At the r2SCAN+SOC level, rhombohedral Na2ScInI6 (R3, rhombohedral) (remark: doubtful) shows a hole effective mass (harmonic mean over directions) of 1.296 m_0.

According to HSE06 hybrid DFT, NiAs-type ScTe (P63/mmc) has a cell volume per atom of 25.3 Å3/atom.

At the HSE06 hybrid DFT level, rhombohedral Sr5Al (R32, rhombohedral) (remark: doubtful: the average over energy may be far from the value at the Fermi level itself, and can even change the other way) shows an electronic DOS in a window of about ±0.2 eV centered on the Fermi energy of 1.005 states/eV per atom.

At the r2SCAN meta-GGA level, hexagonal Sc3Ru2In3 (P-62m, hexagonal) shows a cell volume per atom of 19.7 Å3/atom.

At the HSE06+D3(BJ) level, orthorhombic nitrosyl fluoride (P212121, orthorhombic) (at 1.5 GPa) (remark: doubtful: the cells may differ in a second way, such as a distortion that only some of them made, so their differences needn't come from the stated change) shows a calculated min. direct gap of 4.399 eV.

According to GGA-PBEsol, monoclinic ordered LiTe0.5S1.5 (Cc, monoclinic) has an E_form of -0.73 eV/atom.

According to HSE06 hybrid DFT, orthorhombic Hf2ZrCo3Ni3Ga3 (Imm2, orthorhombic) (remark: doubtful: it includes the strain energy of another functional's geometry) has a formation energy referenced to the F-43m phases of HfCoNiGa and ZrCoNiGa of -192.8 meV/atom.

At the HISS level, monoclinic Ge3Si6C (Cm, monoclinic) (-1.5% uniaxial strain along [001]) shows a calculated min. direct gap of 1.232 eV, a strain energy of 3.033 meV/atom and a tension-positive uniaxial stress of -3.510 GPa.